monoclinic Sr₂CrNbO₆ (C2/m, No. 12), uniaxially strained by +3% along [010], zero transverse strain / CAM-B3LYP (remark: not the ground state) / magnetic moment per atom 0.3 μB per atom
V2SSeTe2 (R3m), on the lattice of Zr2SSeTe2 / rVV10 / magnetic moment per atom 0.3 μB per atom